Calculations on the band of the bend of OH bonded to Si (mixed with the motion of the slab's own bonds; 4 modes per cell) on Si(100)-(2×1) surface made up of H–Si–Si–OH dimers with all OH groups on one side of the row (cell covering 1.2 square nanometres) with GGA-PBEsol (remark: not checked against measurements) yield an out-of-plane IR intensity per cell of 60 km/mol. Calculations on the band of the antisymmetric Si-Cl stretch of Cl bonded to Si (one mode per cell) at the reacting site after the step SiH2Cl2(g) → SiHCl2* + H* (at the two atoms of one dimer (bare Si and bare Si)) on clean Si0.5Ge0.5(001)-2×1 (cell covering 2.5 square nanometres) with r2SCAN+rVV10 (remark: not checked against measurements; this method's intensities are noisy on Si and Ge, and weak ones by twofold or more; the product may have lower forms) yield an out-of-plane IR intensity per cell of 2.1 km/mol. Calculations on the band of the Si-N stretch of NH2 bonded to Si (mixed with the motion of the slab's own bonds; 3 modes per cell) on β-Si$_3$N$_4$(10$\bar{1}$0) surface terminated with 4.5 NH$_2$ and 4.5 NH per nm² (cell covering 1.3 square nanometres) with GGA-PBEsol (remark: not checked against measurements; rough, from few k-points) yield an integrated IR absorption intensity per cell, summed over both in-plane polarisations of 41 km/mol. Calculations on the band of the bend of OH bonded to Hf (one mode per cell) at the reacting site before the step (O)2HfCl2* + H2O → (O)2HfCl(OH)* + HCl (earlier: HfCl4 binds at O-H and loses Cl as HCl, then the grafted group loses Cl as HCl to another O-H) on hydroxylated monoclinic HfO2(-111), with 2.3 terminal OH and 2.3 bridging OH per nm² (1.3 nm² cell) with GGA-PBEsol (remark: not checked against measurements) yield an out-of-plane IR intensity per cell of 6.0 km/mol. Calculations on the band of the symmetric C-H stretch of CH3 bonded to Si (2 modes per cell) at the reacting site after the step O-H* + SiMe3Cl → O-SiMe2Cl* + CH4 on amorphous SiO2 with 4.1 OH per nm² (1.5 nm² cell) with rev-vdW-DF2 (remark: not checked against measurements; one small patch, and a learned potential made the glass; the product may have lower forms) yield an out-of-plane IR intensity per cell of 0.3 km/mol. With rev-vdW-DF2, we obtain for the band of the bend of CH bonded to two C (mixed with the C-C stretch of CH bonded to two C; bend of CH bonded to two C and Hf; the 3rd highest in wavenumber of 7 such; one mode per cell) at the reacting site after the step O-H* + Hf(MeCp)2Me(OMe) → O-Hf(MeCp)2(OMe)* + CH4 on hydroxylated α-Al$_2$O$_3$(0001) with a bridging OH density of 15.3 nm⁻² (cell covering 1.4 square nanometres) (remark: not checked against measurements; the product may have lower forms) an out-of-plane IR intensity per cell of 0.2 km/mol. Calculations on the band of the Si-H stretch of SiH3 bonded to Si (the lower in wavenumber of 2 such; one mode per cell) at the reacting site after the step Si2H6(g) → Si2H5* + H* (at neighbouring atoms of two dimers in one row (bare Ge and bare Ge)) on adsorbate-free Ge(001)-(2x1) (cell covering 2.6 square nanometres) with GGA-PBEsol (remark: not checked against measurements; the product may have lower forms) yield an out-of-plane IR intensity per cell of 13 km/mol. With rev-vdW-DF2, we obtain for the band of the bend of OH bonded to Si (the highest in wavenumber of 3 such; 2 modes per cell) on amorphous Si$_2$N$_2$O surface terminated with 1.7 NH$_2$, 3.4 OH and 3.4 NH groups per nm² (cell covering 1.2 square nanometres) (remark: not checked against measurements; one small patch, and a learned potential made the glass) an out-of-plane IR intensity per cell of 150 km/mol. With rev-vdW-DF2, we obtain for the band of the rock of CH3 bonded to Si (mixed with the rock of CH3 bonded to Ru and Si; one mode per cell) at the reacting site before the step Cl* + SiMe3* → SiMe3Cl (earlier: SiMe3Cl dissociates at its bond to Cl) on clean (0001) surface of ruthenium (cell covering 1.0 square nanometres) (remark: not checked against measurements) an out-of-plane IR intensity per cell of 0.3 km/mol. Calculations on the band of the O-H stretch of OH bonded to three La (8 modes per cell) on hydroxylated hexagonal La2O3(0001), with 10.0 OH per nm² (1.2 nm² cell) with GGA-PBEsol (remark: not checked against measurements; one of several forms of this termination; rough, from few k-points) yield an integrated IR absorption intensity per cell, summed over both in-plane polarisations of 470 km/mol. Calculations on the band of the rock of CH3 bonded to N (mixed with the rock of CH3 bonded to C; the 2nd highest in wavenumber of 3 such; 5 modes per cell) at the reacting site after the step N-H* + Hf(NEtMe)4 → N-Hf(NEtMe)3* + HNEtMe on (NH$_2$ + H)/AlN(10$\bar{1}$0) at full coverage (one NH$_2$ atop each surface Al, one H atop each surface N) (cell covering 0.9 square nanometres) with rev-vdW-DF2 (remark: not checked against measurements; the product may have lower forms) yield an out-of-plane IR intensity per cell of 6.6 km/mol.